Computed values

Crystal; Symmetry; Case; Theory; Remark; Result
cubic InCo2Ta (110) surface; Fm-3m; film 6.4 angstroms in thickness; DFT-PBEsol; -; net moment 0.0 μB/atom
tetragonal Ni5Cr (110) surface; P4/mmm; film 5.2 angstroms in thickness; DFT-PBEsol; doubtful; surface energy 2.8 J/m2
rhombohedral CuNi; R-3m; -; PBEsol+DMFT; -; "largest lasting moment of a d shell in the paramagnet 0.282 μB; largest instantaneous moment of a d shell 1.020 μB; mass enhancement of the quasiparticles 2.123"
HfZr2N; Cmc21; neutral N vacancy, 32-atom cell, from the pure elements; MACE-MPA-0 (machine-learned potential); -; defect formation energy 3.9 eV
tetragonal Zn3AuIr2 (110) surface; P4/mmm; film 4.4 angstroms in thickness; r2SCAN+SOC; -; density of states within about 0.2 eV of the Fermi level 0.872 states/eV per atom
tetragonal NbTi4HfN6; P4mm; Hf-site vanadium, 1 in every 4 substituted; DFT (r2SCAN); -; density of states within about 0.4 eV of the Fermi level 0.421 states/eV per atom
AlCu2Mn Heusler alloy; Fm-3m; Al-site Si, Si doping level: 25%; hybrid DFT (HSE06); -; "net spin moment of the cell 17.01 μB; largest spin moment on one atom 4.319 μB"
Y4ZnAl3; P4/mmm; (110) surface, 10.0 Å film; DFT-PBEsol; -; surface energy 1.2 J/m2
Pd3AsSe; C2/m; -; hybrid DFT (HSE06); doubtful: it includes the strain energy of another functional's geometry; energy of formation -0.4 eV/atom
cubic Al4MgCa; F-43m; -; OFR2; -; density of states within about 0.4 eV of the Fermi level 0.471 states/eV per atom
monoclinic Ti3ZrGe3Si5; P2; Ge-site In (next to 2 Ge, 3 Si, 3 Ti and 2 Zr), 1 in every 9 substituted; DFT (LDA); -; density of states within about 0.4 eV of the Fermi level 0.416 states/eV per atom
orthorhombic ScSbTe3 (010) surface; Pnma; film 8.4 angstroms in thickness; DFT-PBEsol; -; electron affinity 4.3 eV